Simulation summary

At the r2SCAN level, monoclinic Sr2GaSn [P2_1/m] shows a unscreened plasma energy of free electrons of 2.17 eV, a least unscreened plasma energy over polarisations of 1.18 eV, a lowest plasmon of 11.14 eV, a sunlight absorbed by an opaque piece of 57 %, a daylight through a 10 nm film of 28 % and a width of hyperbolic range of 0.23 eV.
At the r2SCAN level, hexagonal CaAl2Si2 [P6_3/mmc] shows a unscreened plasma energy of free electrons of 2.11 eV, a least unscreened plasma energy over polarisations of 1.98 eV, a lowest plasmon of 14.57 eV, an interband onset of 0.57 eV, a sunlight absorbed by an opaque piece of 58 % and a daylight through a 10 nm film of 28 %.
According to r2SCAN, Ca2Ag3AuAl4 [P-4m2] has a unscreened plasma energy of free electrons of 5.66 eV, a least unscreened plasma energy over polarisations of 4.45 eV, a lowest plasmon of 9.78 eV, a plasmonic quality −ε1/ε2 at 633 nm of 0.84, a sunlight absorbed by an opaque piece of 26 % and a daylight through a 10 nm film of 32 %.
According to r2SCAN, tetragonal La2PdPt3As4 [P-4m2] has a unscreened plasma energy of free electrons of 3.84 eV, a least unscreened plasma energy over polarisations of 2.70 eV, a lowest plasmon of 13.43 eV, a sunlight absorbed by an opaque piece of 47 %, a daylight through a 10 nm film of 30 % and a width of hyperbolic range of 0.00 eV.